According to r2SCAN+U, LiFeF6 (space group P42nm) has a μ0M of 0.38 T.
At the DFT-r2SCAN level, Cu3ZnW4O16 (space group P1) shows a K/G of 2.20, a vl of 5.04 km/s, a transverse speed of sound of 2.68 km/s, an average speed of sound of 2.99 km/s, a Debye temperature of 400 K and a κL,min of 1.2 W/m-K.
According to DFT-r2SCAN, Sr2Rh4InSn3 (space group P-4m2) has a Sr 4d partial density of states at the Fermi level per eV per Sr atom of 0.37, a Rh 4d partial density of states at the Fermi level per eV per Rh atom of 0.47, an In 5s partial density of states at the Fermi level per eV per In atom of 0.068, an In 5p partial density of states at the Fermi level per eV per In atom of 0.47, a Sn 5s partial density of states at the Fermi level per eV per Sn atom of 0.050 and a Sn 5p partial density of states at the Fermi level per eV per Sn atom of 0.42.
At the DFT-r2SCAN level, Sc2MgIn3 (space group Cmmm) shows a bulk modulus K of 66 GPa.
At the r2SCAN+U+rVV10 shifted to the HSE06 gap level, Tl3Mn2Br3Cl4 (space group Immm) shows an optical absorption edge at 1 μm⁻¹ (direct transitions only) of 4.57 eV, a calculated E_onset − Eg of 0.35 eV, an optical absorption edge at 10 μm⁻¹ (direct transitions only) of 4.92 eV, a direct-transition absorption coefficient α(589 nm) of 0.00 per μm and a photovoltaic efficiency limit of a 0.5 μm film from direct optical transitions of 0.0 %.
At the DFT-r2SCAN level, MgHfPd2Sb2 (space group I-42d) shows a K/G of 2.29, a vl of 4.47 km/s, a transverse speed of sound of 2.35 km/s, an average speed of sound of 2.63 km/s, a Debye temperature of 283 K and a κL,min of 0.67 W/m-K.
According to r2SCAN+rVV10, Ba3Pt2Sb4 (space group C2/m) has a plasma frequency of 2.28 eV, a root mean square (RMS) electron velocity on the Fermi surface of 4.05 ×10⁵ m/s, a ρ0λ product of 40.5 ×10⁻¹⁶ Ω m², a minimum plasma frequency of 1.67 eV, a maximum plasma energy ħω_p of 2.88 eV and a ρ × λ (best axis) of 26.1 ×10⁻¹⁶ Ω m².
According to DFT-r2SCAN, anti-post-perovskite V3PN has a real part of the dielectric constant at a wavelength of 633 nm of -8.1 and an imaginary dielectric function ε2(633 nm) of 26.
According to DFT-r2SCAN, CaIr3Ga2 (space group P6/mmm) has a D(EF) of 0.60 per eV per atom.
At the DFT-r2SCAN level, Fe6Ga2C (space group P4/mmm) shows an imaginary dielectric function ε2 (interband only) at 3 eV of 16 and an imaginary dielectric function ε2 (interband only) at 5 eV of 9.6.
According to DFT-r2SCAN, Y2CoInC (space group P4/mmm) (remark: metallic, and in good metals electrons carry most of the heat) has a K/G of 1.71, a vl of 5.22 km/s, a transverse speed of sound of 2.99 km/s, an average speed of sound of 3.32 km/s, a Debye temperature of 368 K and a κL,min of 0.86 W/m-K.
At the DFT-r2SCAN level, C9H14Cl2OTi (space group P21) shows an Eg (r2SCAN, no SOC) of 2.71 eV.
According to r2SCAN+rVV10, TiTe5 (space group Cmcm) has a C11 of 85.2 GPa, a C12 of 4.9 GPa, a C13 of 26.2 GPa, a C22 of 31.6 GPa, a C23 of 5.6 GPa and a C33 of 75.2 GPa.
At the DFT-r2SCAN level, YRh3Si2 (space group Imma) shows an imaginary dielectric function ε2 (interband only) at 3 eV of 10 and an imaginary dielectric function ε2 (interband only) at 5 eV of 7.9.
At the DFT-r2SCAN level, ScNi6In6 (space group Immm) shows a μ0M of 0.058 T and an electron spin polarisation at εF of 24 %.
According to DFT-r2SCAN, BaMg2Ir2 (space group I4/mmm) has a C11 of 124 GPa, a C12 of 30.6 GPa, a C13 of 60.4 GPa, a C33 of 135 GPa, a C44 of 35.9 GPa and a C66 of 30.8 GPa.
At the DFT-r2SCAN level, Ti2Ir9Zn (space group P4/mmm) shows a shear modulus G of 141 GPa, a Young's modulus of elasticity of 368 GPa, a Poisson's coefficient ν of 0.30, a ρ_calc of 18.4 g/cc, an incompressibility K of 307 GPa and a universal anisotropy index A^U of 0.95.
According to r2SCAN+U+rVV10, CsBa2VCl8 (space group P2/m) has a μ0M of 0.063 T.
At the DFT-r2SCAN level, La6Mg23Ru (space group Fm-3m) shows an imaginary dielectric function ε2 (interband only) at 3 eV of 10 and an imaginary dielectric function ε2 (interband only) at 5 eV of 2.5.
At the r2SCAN+U+rVV10 shifted to the HSE06 gap level, Tl2Co3Br8 (space group C2/m) shows a b-axis refractive index at 589 nm of 2.07, an index of refraction at 589 nm for light polarized 4° from the c-axis of 2.09 and a refractive index n for 589 nm light polarised nearly normal to the b–c plane of 2.17.
According to r2SCAN with spin–orbit coupling, RbAtF2 (space group R-3m) has a valence-band spin splitting Δv of 0.00 meV, a k-linear spin-splitting coefficient of the valence band of 0.00 eV Å, an energy separation of the spin-split conduction bands of 0.00 meV and a spin-splitting coefficient αCB of 0.00 eV Å.
At the DFT-r2SCAN level, Na3Cm2(BO3)3 (space group Amm2) shows an electron effective mass along [001] of 0.51 m0, a me* along a of 0.53 m0 and an electron effective mass along [010] of 0.66 m0.
According to r2SCAN+rVV10 shifted to the HSE06 gap, CsAgSnCl6 (space group P312) has a zero-frequency electronic refractive index of 1.68, a high-frequency dielectric constant ε∞ of 2.83, an optical constant n at 589 nm of 1.71, a long-wavelength birefringence of 0.014, a birefringence Δn at 589 nm of 0.017 and a νd of 34.
According to DFT-r2SCAN, LaNiAgAl5 (space group Imm2) has an E_form of -0.4 eV atom⁻¹.
At the DFT-r2SCAN level, Zn2In2Ga (space group P4/mbm) shows an EFG tensor eigenvalue Vzz for Zn of -1.44 ×10²¹ V/m², a Zn quadrupolar asymmetry parameter ηQ of 0.28, an absolute value of the nuclear quadrupole coupling constant of zinc of 4.23 MHz, a Zn NQR frequency ν_NQR (highest line) of 1.25 MHz, an EFG tensor eigenvalue Vzz for In of 6.12 ×10²¹ V/m² and an In quadrupolar asymmetry parameter ηQ of 0.68.
According to r2SCAN+rVV10, Sr3Bi4 (space group Cmcm) has an imaginary dielectric function ε2 (interband only) at 3 eV of 12 and an imaginary dielectric function ε2 (interband only) at 5 eV of 6.2.
At the DFT-r2SCAN level, BiNi2FeO6 (space group R3) shows a mean Fe spin moment together with the spin it induces in its surroundings of 4.86 Bohr magnetons.
According to r2SCAN+U, FrCuVF6 (space group Imma) has an E_form of -2.8 eV atom⁻¹.
At the DFT-r2SCAN level, SrNi2Ir (space group R-3m) shows an absolute value of the nuclear quadrupole coupling constant of nickel of 3.20 MHz and a Ni NQR frequency ν_NQR (highest line) of 1.60 MHz.
According to DFT-r2SCAN, Cr2C (space group Pnnm) has an imaginary dielectric function ε2 (interband only) at 3 eV of 19 and an imaginary dielectric function ε2 (interband only) at 5 eV of 10.
At the DFT-r2SCAN level, NiCu5 (space group Cm) shows a Ni 3d partial density of states at the Fermi level per eV per Ni atom of 0.92 and a Cu 3d partial density of states at the Fermi level per eV per Cu atom of 0.13.
At the DFT-r2SCAN level, Y4C2BiS (space group P-6m2) shows a Bi 6p-band center vs. EF (occupied states) of -2.59 eV, a per-atom electron population of the occupied S(3p) states of 4.7 and a S 3p-band center vs. EF (occupied states) of -4.15 eV.